DFT results

compound & symmetry & system & method & surface energy σ [J m-2] \\
\hline
BiTi$_{4}$N$_{2}$S & P$\bar{6}$m2 & (11$\bar{2}$0) facet, 6.4 Å thick layer & r²SCAN & 1.43 \\